compound  symmetry  system  functional  result
CdMgO3Zn  P2_1  biaxially strained by +1.5% in the (001) plane  MACE-MPA-0+D3(BJ) (machine-learned potential)  volume 13.3 Å³/atom
Li3VO4  Pmn21  +0.75% biaxial strain in the (001) plane  PBEsol  energy relative to the unstrained cell 0.307 meV/atom; mean in-plane stress, positive in tension 0.917 GPa
CuAu-I ordered As2GaIn  P-4m2  at 3 GPa  PBEsol  change in volume -4.417 %
Ta3NbO10  Pmm2  -  PBE  volume 12.7 Å³/atom
GaN2Y  Pmc2_1  -  PET-OMat-S (machine-learned potential)  volume 14.8 Å³/atom
GeN4Si2  P2_1/m  +2% (001) biaxial strain, out-of-plane dimension fixed  LDA  hole mass (harmonic mean over directions) 1.092 m_e; mean in-plane stress, positive in tension 10.11 GPa
NbMo3N4  P-6m2  -  PET-OMat-S (machine-learned potential)  lowest optical phonon at the zone centre (negative if imaginary) 118.8 cm⁻¹
HfNb3O8  Immm  -  r2SCAN  density 6.742 g/cm³; mean distance to the nearest neighbour 2.024 Å; lattice constant a 6.056 Å; lattice constant b 6.826 Å; lattice constant c 6.974 Å; mean distance from the Nb site to its 6 nearest neighbours 2.053 Å